First-principles data

C18H30CdN4O6S2 (P-1) by r2SCAN+rVV10 → bulk elastic modulus 17 GPa
Ti₂Te₂S (P2₁/m) by r2SCAN → DOS at the Fermi level (SOC included) 0.42 per eV per atom
Mg30ZnFeO32 (P4/mmm) by HSE06 → maximum absolute site-projected moment within Fe spheres 3.47 Bohr magnetons
YHfCu₁₀ (Pmmm) by r2SCAN → Fermi-level DOS projected onto Y 4d orbitals (per eV per Y atom) 1.07, Fermi-level DOS projected onto Hf 5d orbitals (per eV per Hf atom) 1.90, Fermi-level DOS projected onto Cu 3d orbitals (per eV per Cu atom) 0.17